At the r2SCAN+SOC level, Au₂InMg₄(101̄1) [R3̄m] (11.9-Å-thick slab) (remark: doubtful: it includes the strain energy of another functional's geometry) shows a specific surface energy of 0.84 J/m². At the r2SCAN+rVV10+SOC level, the Te_Se defect (next to 4 Sr and 2 Y) in Se₅Sr₄Y [I4/m] (1 of 15 replaced) shows a N(E) within ~0.4 eV of EF of 0.260 states/eV per atom.